According to r²SCAN+rVV10, the band of the wag of NH2 bonded to Si (mixed with the Si-N stretch of NH2 bonded to Si; 2 modes per cell) at the reacting site after the step N-H* + HfCl4 → N-HfCl3* + HCl on 2×1-reconstructed (100) face of silicon with each row consisting of identically oriented NH2–Si–Si–H dimers (1.2 nm² per periodic cell) (remark: not checked against measurements; this method's intensities are noisy on Si and Ge, and weak ones by twofold or more; the product may have lower forms) has an infrared intensity per cell for polarization perpendicular to the surface of 43 km/mol.
At the r²SCAN+rVV10 level, the band of the Si-N stretch of N bonded to two C and two Si (mixed with the N-C stretch of CH2 bonded to C and N; one mode per cell) at the reacting site after the step Hf(NEtMe)4 → Hf(NEtMe)3* + NEtMe* on bare α-quartz SiO2(0001), closed by siloxane bridges (1.4 nm² per periodic cell) (remark: not checked against measurements; the product may have lower forms; less sure, as it couples to atoms that were held) shows an infrared intensity per cell for polarization perpendicular to the surface of 57 km/mol.